Task: estimate the RPBE result for a (111)-oriented surface of β-elemental thallium (film thickness 9.2 Å).
Answer: work function 3.16 eV
Measurements on Tl (β, Im-3m) find a work function of 3.78 eV (polycrystal, 533 K, photoemission).

Q: What does DFT-PBEsol give for a (001)-oriented surface of rock-salt indium mononitride in Fm3̄m (film thickness 9.3 Å)?
A: The work function is 4.31 eV.